First-principles data

r²SCAN gives the bcc Mo Σ5 (210)[001] symmetrical tilt grain boundary containing Sc (1.13 solutes per nm² of boundary) (remark: this method missed its lab check) a segregation energy at the most stable site, relative to the most stable site in bulk Mo (negative = bound) of -0.61 eV.